(0001) surface of β-Si$_{3}$N$_{4}$ with NH$_{2}$ and NH coverages of 6.0 and 6.0 nm⁻², C atom (in C4H8O; bonded to H, O and C, and to N of the surface) of reacted butanal (turned into C4H10NO (with NH2 from the slab, on Si)), at a coverage of 0.67/nm² | r2SCAN ΔSCF on r2SCAN+rVV10 geometries (remark: its lab check passed, but had no case like this; other products may be lower) | C 1s binding energy (referenced to the vacuum level of the adsorbate-free surface, calibrated to one measured line): 291.46 eV
the gas-phase ion-pair formation e⁻ + InMe2(iBu) → InMe(iBu)⁺ + CH3⁻ + e⁻ | PBE0-D3(BJ)//ωB97X-D3(BJ) (remark: not checked against measurements) | thermochemical threshold at 0 K: 8.21 eV
GeS$_{2}$ in non-crystalline form, reaction Ge-S + H2O → Ge-OH + H-S of one molecule with one Ge-S bond, avg. over 3 typical bond sites | r2SCAN+rVV10 (remark: barely checked against measurements; a learned potential made the glass; probably about 0.2 eV too low, to judge by coupled cluster on molecules; a higher saddle may lie on the way; at some sites a higher saddle may lie on the way; at some sites it includes the molecule's move from another atom, where it may react more easily) | activation energy E$_{a}$ from the lowest-energy pre-reaction state at the bond: 0.96 eV
InGaZnO$_{4}$ (amorphous, low density, 5.53 g/cm³), H atom (neighbours Ga at 1.63 Å (which has 3 O), Zn at 1.79 Å (4 O); nearest O at 2.59 and 2.59 Å) at an O vacancy holding one H (charge +1; as H on metal; the missing O was bonded to 1 Ga and 2 Zn; nearest metals Ga at 1.7 Å, Zn at 1.8 Å, Zn at 2.4 Å, Zn at 3.3 Å and Zn at 3.4 Å) | r2SCAN meta-GGA (remark: such values missed their lab check, which had only other elements; a learned potential made the glass) | C_Q(²H): 0.078 MHz | asymmetry parameter η of the electric field gradient tensor: 0.14
surface step CH$_{3}$CH$_{2}$CH$_{3}$(ads) → CH$_{3}$CH$_{2}$CH$_{2}$(ads) + H(ads) on CsCl-structured RuSi(110) with mixed Ru/Si termination | rev-vdW-DF2 (remark: not checked against measurements) | reaction energy for separately adsorbed reactants and products: 0.55 eV
pseudomorphic V film on Pd(110) | DFT (PBEsol) (remark: the same calculation in r2SCAN+rVV10 missed its lab check on wetting; the program warned about an electronic state) | E$_{b}$ per atom at 1 ML vs. free atoms (positive = bound): 6.06 eV
hydroxylated bixbyite In2O3(111), with 3.4 bridging OH per nm², after adsorbing 2.3 HCl per nm², removal of one surface atom as H2O(g), 1.78 nm² cell | RPBE//r2SCAN+rVV10 (remark: not checked against measurements; a rebuilt layer, which a real surface needn't reach; an upper bound) | removal energy at the easiest site found, with any ligands taken from the surface: 0.33 eV
a-In–Ga–Zn–O with cation ratio In:Ga:Zn = 10:1:1, In atom (bonded to 6 O at 2.08 to 2.32 Å), melt-quench model no. 2, without defects | r2SCAN with semicore states (remark: such values missed their lab check, which had only other elements; a learned potential made the glass) | C_Q(¹¹⁵In): 265 MHz
initially bare TiN(100), then modified (added Cl: 11.2 per nm²), recoil ejection of Cl from the surface, kick along the outward normal to the Cl atom, which has 1 Cl-Ti bond to the surface and is outermost, 0.71 nm² cell at 0 K | PBEsol on r2SCAN geometries (remark: not checked against measurements) | rigid dissociation energy for loss of neutral Cl (no atoms relaxed): 3.65 eV
gaseous SnCpCl3, name: trichloro(cyclopentadienyl)tin | ωB97M-V//ωB97X-D3(BJ) | energy change on structural relaxation of the cation after vertical ionization: -0.42 eV | ΔE for anion relaxation from the neutral equilibrium structure: -1.28 eV
SiO$_{2}$/4H-SiC structure with polar interfaces, mean line of the regular C atoms inside the 4H-SiC in a stack | HSE06 ΔSCF (remark: one small model of the interface) | E$_{B}$(C 1s) relative to E$_{VBM}$(4H-SiC), calibrated to one measured peak: 281.51 eV
splitting of N$_{2}$H$_{4}$* into 2 NH$_{2}$* on the ruthenium (0001) facet bearing an acetylacetonate (acac) adlayer of 1.9 ligands per nm², 1.59 nm² cell, acac: acetylacetonate | optB88-vdW//rev-vdW-DF2 (remark: the same calculation in rev-vdW-DF2 missed its lab check on clean surfaces' barriers; the clean surface's cell may differ in width) | ΔE$_{a}$,app (covered − clean), with gas-phase reference states: -0.31 eV